DFT results

Crystal & Symmetry & System & Method & Result \\
\hline
ZrRuF$_{8}$ & P2$_{1}$/c, monoclinic & - & r²SCAN+rVV10 & enthalpy of formation -3.0 eV/atom \\
In3CrO6 & R-3 & - & r²SCAN+U & calculated bandgap 1.8 eV \\
Cd$_{2}$Ga$_{3}$P$_{3}$Se$_{2}$ & Imm2, orthorhombic & no spin & r²SCAN+rVV10 & enthalpy of formation -0.6 eV/atom \\
GeSi$_{2}$Te$_{5}$ & P2$_{1}$/c, monoclinic & - & r²SCAN+rVV10 & enthalpy of formation 0.0 eV/atom \\
Sr$_{2}$CoPdO$_{4}$ & I4/mmm, tetragonal & - & r²SCAN+U & total magnetic moment per atom 0.0 Bohr magnetons per atom \\
Ca$_{3}$Pm$_{3}$Tl$_{2}$ON & R3m, rhombohedral & (10$\bar{1}$1) surface plane & r²SCAN+rVV10 & surface energy σ 1.2 J m-2 \\
Ir$_{2}$WTe$_{6}$ & P$\bar{3}$1m, trigonal & - & r²SCAN+rVV10 & total magnetic moment per atom 0.0 Bohr magnetons per atom \\
Cu$_{2}$NiCl$_{6}$ & C2/m, monoclinic & - & r²SCAN+U & mean atomic volume 22 Å3/atom \\
MgZr$_{2}$CN$_{2}$ & R3m, rhombohedral & - & r²SCAN & mean atomic volume 13 Å3/atom \\
Mn3N4 & P-3m1 & - & r²SCAN+rVV10 & enthalpy of formation -0.3 eV/atom \\
La$_{2}$MnAlSi$_{2}$ & P$\bar{3}$m1, trigonal & (10$\bar{1}$4) surface plane & r²SCAN & surface energy σ 1.0 J m-2 \\
Y$_{2}$ZrGeTe$_{6}$ & Fdd2, orthorhombic & - & r²SCAN+rVV10 & mean atomic volume 33 Å3/atom \\
NdMgTe$_{3}$ & Pbcm, orthorhombic & no spin & r²SCAN+rVV10 & mean atomic volume 29 Å3/atom \\
ZrSnS$_{4}$ & C2/m, monoclinic & - & r²SCAN+rVV10 & mass per unit volume 3.77 g cm⁻³; energy above the convex hull of competing phases 146 meV per atom; cohesion energy 4.64 eV/atom \\
Cu$_{3}$Ga$_{5}$P$_{2}$Se$_{6}$ & I$\bar{4}$3m, cubic & (100) surface plane & r²SCAN+rVV10 & surface energy σ 0.8 J m-2 \\
palladium aluminate (PdAl$_{2}$O$_{4}$) & P2$_{1}$/c, monoclinic & - & r²SCAN & mean atomic volume 10 Å3/atom \\
lanthanum oxyselenide (La$_{2}$O$_{2}$Se) & P$\bar{3}$m1, trigonal & - & r²SCAN+rVV10 & elastic shear modulus 52 GPa; elastic modulus 133 GPa \\
V3Se5 & P-1 & - & r²SCAN+rVV10 & maximum local magnetic moment 1.87 μB; μ$_{0M}$ 0.36 T; magnitude of the spin polarisation of the Fermi-level density of states 97 %; E(lowest non-FM order) − E(FM) 18 meV per magnetic atom \\
Bi$_{6}$IrO$_{12}$ & R$\bar{3}$, rhombohedral & - & r²SCAN & calculated bandgap 0.3 eV \\
Ti2VSiP5 & Pmn21 & - & r²SCAN+rVV10 & total magnetic moment per atom 0.0 Bohr magnetons per atom \\
KAgFe$_{2}$S$_{4}$ & Pc, monoclinic & - & r²SCAN & total magnetic moment per atom 0.0 Bohr magnetons per atom \\
Na$_{8}$ZnMn$_{2}$O$_{3}$F$_{8}$ & P3m1, trigonal & - & r²SCAN+U & energy lowering from the most stable collinear to a spiral spin structure 4.1 meV per magnetic atom \\
Hf2O3Se & P21/m & - & r²SCAN+rVV10 & calculated E$_{g}$^dir 1.84 eV \\
MgTiNb2 & P4/nmm & - & r²SCAN & mass per unit volume 5.67 g cm⁻³; energy above the convex hull of competing phases 40 meV per atom; cohesion energy 4.78 eV/atom; DOS(E$_{F}$) 0.97 per eV per atom \\